Calculated properties

Task: estimate the PET-OMat-S (machine-learned potential) result for trigonal ordered In2.5Al0.5N2As (P3m1).
Answer: bulk modulus 83 GPa

Task: estimate the DFT-PBEsol result for MoSnPb (Ima2).
Answer: bulk modulus 118 GPa

Q: What does DFT-PBEsol give for tetragonal Ti2Ru3PtAl2 intermetallic (I-4m2)?
A: The bulk modulus is 229 GPa.

Task: estimate the DFT-HSE06 result for KAgPbF6 (P312).
Answer: bulk modulus 20 GPa

Task: estimate the DFT-r2SCAN result for Au2TeS3 (Cc).
Answer: bulk modulus 16 GPa

Task: estimate the DFT-PBEsol result for orthorhombic ordered ZnS0.25Se0.5Te0.25 (Pmm2).
Answer: bulk modulus 63 GPa

Q: What does MACE-MPA-0 (machine-learned potential) give for Ruddlesden-Popper Ba4Pb3O10?
A: The bulk modulus is 87 GPa.

Task: estimate the DFT-PBEsol result for Pd2PtIn3 (P-3m1).
Answer: bulk modulus 141 GPa